With r2SCAN+rVV10, we obtain for NaPt₃B (space group #221) a heat of formation of -0.29 eV/atom.
Calculations on ZnW₂S₇ (space group #5) with r2SCAN+D4 yield a heat of formation of -0.46 eV/atom.
Calculations on ScZrN2 (space group R-3m) with r²SCAN yield a heat of formation of -2.10 eV/atom.
With r2SCAN+rVV10, we obtain for KAcTe2 (space group R-3m) a heat of formation of -1.76 eV/atom.
With r²SCAN, we obtain for Cu2InAlO4 (space group C2/c) a heat of formation of -1.76 eV/atom.
With r2SCAN+rVV10, we obtain for KFe(CN)₃ (space group #225) a heat of formation of -0.17 eV/atom.
Calculations on V₂CS₂ (space group #164) with r2SCAN+rVV10 yield a heat of formation of -0.89 eV/atom.
Calculations on LiSnP₃O₉ (space group #2) with r²SCAN yield a heat of formation of -2.23 eV/atom.
With r2SCAN+rVV10, we obtain for Ra₂RuH₆ (space group #164) a heat of formation of -0.53 eV/atom.
Calculations on SrBi₂O₆ (space group #162) with r²SCAN yield a heat of formation of -1.49 eV/atom.
With vdW-DF3-opt2, we obtain for TlPbPO₄ (space group #62) a heat of formation of -1.86 eV/atom.
With r²SCAN, we obtain for CoBe₂Al₃ (space group #12) a heat of formation of -0.18 eV/atom.
With r2SCAN+rVV10, we obtain for GeTaS4 (space group P3m1) a heat of formation of -0.74 eV/atom.
Calculations on ScZrS₃ (space group #156) with r²SCAN yield a heat of formation of -1.90 eV/atom.
With optB86b-vdW, we obtain for LiSbTeO6 (space group P312) a heat of formation of -1.42 eV/atom.
With PBE, we obtain for SrPt₂ (space group #191) a heat of formation of -0.76 eV/atom.